{"compound": "PbSnMgTe3", "space_group": "Imm2", "method": "HSE06", "remark": "doubtful: it includes the strain energy of another functional's geometry", "E_f [eV/atom]": -0.5}
{"compound": "HBr phase III", "space_group": "Cmc21", "system": "+2.4% biaxial strain in the (001) plane, other dimensions held", "method": "MACE-MPA-0+D3(BJ) (machine-learned potential)", "remark": "doubtful: it relaxed to a cell whose proportions differ from the given one's by over 8%", "total energy per atom referenced to zero strain [meV/atom]": 1.161, "⟨σ_∥⟩ (tension positive) [GPa]": 0.309}
{"compound": "B2 uranium arsenide", "method": "LDA", "single-crystal elastic constant C12 [GPa]": 88.25, "single-crystal elastic constant C44 [GPa]": 27.03, "largest atomic spin magnetic moment [μB]": 1.948, "ν (Hill average)": 0.372, "speed of sound (longitudinal, polycrystalline) [km s⁻¹]": 3.511, "transverse elastic wave velocity in the polycrystal [km s⁻¹]": 1.584, "experiment": "UAs (phase not stated): ordered moment 2.2 μB (for U, 4 K, neutron diffraction)"}
{"compound": "LuTeF", "space_group": "Cmcm", "method": "vdW-DF", "hole effective mass (harmonic mean over directions) [m0]": 0.397}
{"compound": "Mo3GaC2", "space_group": "P63/mmc", "system": "cell parameters taken from Nb3GaC2", "method": "HSE03", "computed energy gap [eV]": 0.0}
{"compound": "Rb3KZn2Pb2", "space_group": "Pm", "system": "-0.75% isotropic strain within the (001) plane", "method": "vdW-DF3-opt2", "remark": "doubtful: the gap is so narrow that the bands may be crossed or inverted", "computed energy gap [eV]": 0.1}
{"compound": "Y8AsPS4", "space_group": "Amm2", "method": "MACE-MPA-0 (machine-learned potential)", "E_f [eV/atom]": -1.6}
{"compound": "Ni5B2", "space_group": "Cmmm", "system": "moments aligned ferromagnetically", "method": "LDA", "density of electronic states g(E) within roughly 0.4 eV on either side of the Fermi level [states/eV per atom]": 0.996, "spin polarisation in the vicinity of the Fermi level [%]": -10.98, "largest atomic spin magnetic moment [μB]": 0.259}